BiPtCa₂ [P4/mmm, #123] by r2SCAN+rVV10 -> width of the hyperbolic frequency range 0.87 eV, interband ε2 averaged over 800–2500 nm 14